Q: What does DFT (PBEsol) give for Ga4PN2As in Amm2?
A: The enthalpy of mixing ΔH_mix from the Amm2 end members Ga4P3As and Ga4N3As is 75.18 meV per atom.